Calculated properties

ordered HgTe$_{0.8}$Se$_{0.2}$ in I$\bar{4}$ was studied in r2SCAN+rVV10, where its E$_f$ equals -0.17 eV atom⁻¹.

Sc2TiN3 in P-3m1 (spin-orbit: if heavy) was studied in r2SCAN, where its α²F-weighted log-average phonon energy from r2SCAN, including any correction for SOC equals 40.0 meV, its defect-free London length λ$_L$ calculated with r2SCAN, including the spin-orbit correction if any equals 53 nm, its clean-limit coherence length (r2SCAN, with any SOC correction) equals 1667 nm, its electron–phonon coupling constant times mean square phonon energy (r2SCAN, including any spin–orbit correction) equals 822 meV² and its defect-free depairing current density j$_{dp}$ equals 2.19 MA/cm².

Within r2SCAN, La$_2$NiP$_2$(11$\bar{2}$8) in P6$_3$/mmc (non-spin-polarized) is found to have a work function Φ of 3.08 eV.

Sr3Al3NbSi2O14 in P321 was studied in a fit to the RPA's screening (on r2SCAN's bands), where its inverse range of the dielectric screening equals 1.40 Å⁻¹.